Task: estimate the ωB97M-V/SMD//B3LYP-D4 result for the SiH(SiH$_3$)$_2$-SiH$_3$ silicon model cluster at the second transition state of aqueous H$_2$O$_2$ oxidation of its Si-Si bond (2 further explicit waters, etchant at 1 mol/L, multistep oxidation; at this point: Si-O forms, Si-Si breaks, O-O breaks and H transfer).
Answer: Si-Si Wiberg bond order (bond to the leaving group) 0.75, central Si atomic charge (IAO) -0.01 e, net atomic charge of the leaving Si from IAO population analysis 0.67 e and Wiberg index for the partially formed Si-O bond 0.14

Q: What does ωB97M-V/SMD//B3LYP-D4 give for the second transition state in the aqueous oxidation of the Si-Si bond of SiH2-Si on an edge of a ten-atom cage cut from silicon and capped with H, as on a (100) face (a cluster model of silicon) by H2O2 with F⁻ (3 further explicit waters, etchant at 1 mol/L, its parts already together, multistep oxidation; at this point: Si-O forms, Si-Si breaks, O-O breaks and H transfer)?
A: The Si-Si Wiberg bond order (bond to the leaving group) is 0.68, the central Si atomic charge (IAO) is 0.56 e and the net atomic charge of the leaving Si from IAO population analysis is 0.00 e.

Q: What does ωB97M-V/SMD//B3LYP-D4 give for the first transition state in the aqueous cleavage of the Si-Si bond of Si(OH)3-Si(SiH3)(GeH3)2 (a cluster model of SiGe) by HF2⁻ (3 further explicit waters, etchant at 1 mol/L, associative path; at this point: Si-F forms)?
A: The Si-Si Wiberg bond order (bond to the leaving group) is 0.85, the central Si atomic charge (IAO) is 1.58 e, the net atomic charge of the leaving Si from IAO population analysis is -0.17 e and the Wiberg index for the partially formed Si-F bond is 0.17.

Task: estimate the ωB97M-V/SMD//B3LYP-D4 result for SiH$_2$(SiH$_3$)-SiH$_3$ (Si cluster model), second transition state of Si-Si bond cleavage by OH⁻ in aqueous solution (2 further explicit waters, etchant at 1 mol/L, associative path; at this point: Si-Si breaks).
Answer: Si-Si Wiberg bond order (bond to the leaving group) 0.53, central Si atomic charge (IAO) 0.65 e and net atomic charge of the leaving Si from IAO population analysis -0.02 e

Q: What does ωB97M-V/SMD//B3LYP-D4 give for the second transition state in the aqueous oxidation of the Si-Si bond of SiHF2-SiH3 (a cluster model of silicon) by H2O2 with NH3 (3 further explicit waters, etchant at 1 mol/L, its parts already together, multistep oxidation; at this point: Si-O forms, Si-Si breaks, O-O breaks and H transfer)?
A: The Si-Si Wiberg bond order (bond to the leaving group) is 0.68, the central Si atomic charge (IAO) is 1.43 e and the net atomic charge of the leaving Si from IAO population analysis is 0.29 e.

Task: estimate the ωB97M-V/SMD//B3LYP-D4 result for the second intermediate in the aqueous oxidation of the Si-Si bond of SiF3-SiH2PH2 (a cluster model of phosphorus-doped silicon) by H2O2 (3 further explicit waters, etchant at 1 mol/L, multistep oxidation; at this point: adduct).
Answer: Si-Si Wiberg bond order (bond to the leaving group) 0.85, central Si atomic charge (IAO) 1.66 e, net atomic charge of the leaving Si from IAO population analysis 0.28 e and Wiberg bond index of the newly formed Si–O bond 0.55

Q: What does ωB97M-V/SMD//B3LYP-D4 give for TS2 of the F⁻-mediated Si-Si bond cleavage in water for the silicon model cluster SiF$_3$-SiH$_2$SiH$_3$ (3 further explicit waters, etchant at 1 mol/L, associative path; at this point: Si-O forms)?
A: The Si-Si Wiberg bond order (bond to the leaving group) is 0.86, the central Si atomic charge (IAO) is 1.69 e, the net atomic charge of the leaving Si from IAO population analysis is 0.10 e and the Wiberg index for the partially formed Si-O bond is 0.13.

Task: estimate the ωB97M-V/SMD//B3LYP-D4 result for the first intermediate in the aqueous cleavage of the Si-Si bond of SiH(OSiH3)(SiH3)-SiH3 (a cluster model of silicon's native oxide) by water (helped by H3PO4) (3 further explicit waters, etchant at 1 mol/L, associative path; at this point: adduct).
Answer: Si-Si Wiberg bond order (bond to the leaving group) 0.80, central Si atomic charge (IAO) 0.83 e and net atomic charge of the leaving Si from IAO population analysis 0.17 e